F–Si(100)(2×1) with one Si–F bond per dimer atom, surface Si atom (bonded to F and 3 Si, and to N of the adsorbate; 1.2 Å below the adsorbate-free surface's top heavy atom) beside intact adsorbed Zr(NMe2)4, adsorbate coverage of 0.85 per nm²; HSE06 ΔSCF on r²SCAN+rVV10 geometries (remark: its lab check passed, but had no case like this; at best metastable, as a reacted form is lower); core-level Si 2p3/2 binding energy (from the vacuum level of the adsorbate-free surface, calibrated to one measured line) 106.92 eV; core-level Si 2p3/2 binding-energy shift (relative to the substrate's own line) 1.20 eV
clean (0001) surface of β-Si₃N₄, Si atom (in Cl4Si2; bonded to 3 Cl and Si, and to N of the surface) of reacted Si2Cl6 (split into Cl4Si2 (on N and Si) and 2 × Cl (on Si)), adsorbate coverage of 0.67 per nm²; HSE06 ΔSCF on r²SCAN+rVV10 geometries (remark: its lab check passed, but had no case like this; the surface is metastable, as it has a lower form; other products may be lower); core-level Si 2p3/2 binding energy (from the vacuum level of the adsorbate-free surface, calibrated to one measured line) 108.62 eV; core-level Si 2p3/2 binding-energy shift (relative to the substrate's own line) 1.81 eV
Cl-terminated Si₀.₅Ge₀.₅(100)-(2×1) (one Cl per dimer atom), surface Si atom (bonded to Cl, Si and 2 Ge, and to N of the adsorbate; 1.7 Å below the adsorbate-free surface's top heavy atom) beside intact adsorbed Hf(NMe2)4, adsorbate coverage of 0.82 per nm²; HSE06 ΔSCF on r²SCAN+rVV10 geometries (remark: its lab check passed, but had no case like this; one random arrangement of the alloy; at best metastable, as a reacted form is lower; less sure, as electrons probably drifted into a level that the hole pulls down); core-level Si 2p3/2 binding energy (from the vacuum level of the adsorbate-free surface, calibrated to one measured line) 106.73 eV; core-level Si 2p3/2 binding-energy shift (relative to the substrate's own line) 1.30 eV
(101) face of alpha-cristobalite SiO₂ with 2.4 O-bound trimethylsilyl groups and 2.4 OH groups per square nanometre, surface Si atom (bonded to O and 2 C, and to Si of the adsorbate; 1.4 Å below the adsorbate-free surface's top heavy atom) beside reacted SiH2 (turned into CH5Si (with CH3 from the slab, on Si)), adsorbate coverage of 0.61 per nm²; HSE06 ΔSCF on r²SCAN+rVV10 geometries (remark: its lab check passed, but had no case like this; one of several forms of this termination; other products may be lower); core-level Si 2p3/2 binding energy (from the vacuum level of the adsorbate-free surface, calibrated to one measured line) 105.51 eV; core-level Si 2p3/2 binding-energy shift (relative to the substrate's own line) -2.36 eV